perturbation theory (r2SCAN) gives K2InGaSn4 (P21) an ε$_{∞}$ used in AMSET of 19.8.

When BeSiN2 (wurtzite, P63mc) is measured, the density is 3.24 g/cm³ (X-ray density). r2SCAN+rVV10 predicts that beryllium silicon nitride (BeSiN$_{2}$) (Pmc2$_{1}$, orthorhombic) has a density ρ of 3.27 g/cm³, a decomposition energy ΔE$_{d}$ (compound minus competing phases) of -146 meV per atom and an atomization energy per atom of 6.03 eV/atom.

r2SCAN meta-GGA gives Ni6ErSi4 (P-6m2) (remark: 4f moments left out) a magnetic moment of 0.00 μ_B/atom.

Ziman's formula (on r2SCAN's electron-phonon coupling, with PBEsol's spin-orbit correction) gives ZrTa$_{2}$N (P4/nmm, tetragonal) a (1/ρ)(dρ/dT) of the phonon-limited resistivity at 300 K in r2SCAN with any SOC correction of 0.372 % per K.

phonons at Γ and the response to a field (r2SCAN) gives CdHfN2 (R-3m) (temperature: 600, bands: hse06, carriers: holes, doping: 19) an ε$_{s}$ (AMSET input) of 65.9 and a ħω_po of 72 meV.

r2SCAN meta-GGA predicts that the (213) face of Ag$_{2}$BeSiTe$_{4}$ (I$\bar{4}$2m, tetragonal) (remark: may be polar) has a surface energy γ of 0.34 J/m².

r2SCAN+U gives Ni10Si2AsO16 (R-3m) an atomic volume of 9.7 Å^3/atom.

r2SCAN+rVV10 gives the (112) face of Ag$_{2}$NOF$_{7}$ (C2, monoclinic) a surface energy γ of 0.20 J/m².

r2SCAN meta-GGA predicts that the (10-14) surface of Sr4Ta3VO12 (R-3) has a workfunction of 1.54 eV.

r2SCAN meta-GGA predicts that the (02-21) surface of Rb6MgTl6Sn6 (R-3) (remark: perhaps lowered by a distortion) has a surface energy γ of 0.17 J/m².

AMSET without the carriers' screening of phonons (r2SCAN's bands fitted to HSE06's, with spin-orbit coupling) predicts that SrThN$_{2}$ (R$\bar{3}$m, rhombohedral) (temperature: 600, bands: hse06, carriers: holes, doping: 19) has an AMSET-predicted Seebeck coefficient α at n$_{h}$ = 10¹⁹ cm⁻³ and T = 600 K of 396 μV/K, a maximum p-type power factor at 600 K from AMSET of 6.4 μW/(cm K²), an AMSET best-axis power factor S²σ at optimal hole doping at 600 K of 7.5 μW/(cm K²), a ratio of the maximum p-type power factor along the best axis to the worst-axis power factor at the same carrier concentration (AMSET, 600 K) of 1.9 and a p-type zT_max at 600 K for an assumed κ$_{lat}$ of 0.30.

r2SCAN meta-GGA gives the (111) surface of WFeGe (F-43m) (no spin) (remark: may be polar) a surface energy γ of 2.72 J/m².